hydrogenated amorphous silicon nitride (SiN:H) with 20% H (modelled as Si44N62H26), reaction Si-H + CH3OH → Si-OCH3 + H2 of one molecule with one Si-H bond, at one 1.48 Å bond picked as typical, with the attacked Si bonded to 1 H and 3 N, and the leaving H to 1 Si, with the molecule beside it, before it reacts
functional: r2SCAN+rVV10
remark: the glass is a bond-switching model
separation between the Si under attack and the departing H: 1.49 Å
internuclear distance r between the attacked silicon and the oxygen of the attacking molecule: 3.78 Å
O–H distance (O from the molecule, H the transferred atom): 0.98 Å
leaving-H to transferred-H distance: 4.12 Å

Ti2 cluster adsorbed on clean alpha-Al<sub>2</sub>O<sub>3</sub>(0001), unreacted with the surface
functional: PBEsol
remark: the same calculation in r2SCAN+rVV10 missed its lab check
energy of the heaped or upright form less the flat-lying form: 1.69 eV

thermal ALD of NiSi on Ni/Si-terminated NiSi(111) from Ni(iPr-dad)2, then SiHCl3, then H2, doses: 10 Pa for 2 s then 100 Pa for 10 s then 100 Pa for 10 s, with 5 s purges, iPr-dad: 1,4-diisopropyl-1,4-diazabutadiene
functional: a mean-field microkinetic model on RPBE//rev-vdW-DF2 (worse than guessing on published processes)
remark: this model missed its lab check; growth from the precursor alone may be false; the model has no sink for the precursor's carbon, so any that stays limits growth; some by-products' volatility is assumed; no growth of NiSi; that may be false, as this functional puts deposition too far uphill
net Ni loading per cycle at T = 100 °C: 0.00 atoms/nm²
net Si loading per cycle at T = 100 °C: 0.00 atoms/nm²
net Ni loading per cycle at T = 200 °C: 0.00 atoms/nm²
net Si loading per cycle at T = 200 °C: 0.00 atoms/nm²
net Ni loading per cycle at T = 300 °C: 0.00 atoms/nm²
net Si loading per cycle at T = 300 °C: 0.00 atoms/nm²

LuSi (Cmcm), Lu on Si's site
functional: r2SCAN + defect scattering theory
remark: not checked against measurements
direction-averaged residual resistivity per atomic percent in the dilute limit: 89.2 μΩ cm per at.%
Δρ<sub>0</sub>,a/c in the dilute limit: 161 μΩ cm per at.%
b-axis residual resistivity per atomic percent in the dilute limit: 88.3 μΩ cm per at.%
residual resistivity increase per at.% of defects along [001], dilute limit: 18.6 μΩ cm per at.%